DFT results

r2SCAN gives a (111)-oriented surface of orthorhombic La4Ge3Sb (#65) a surface energy σ of 0.54 J m⁻².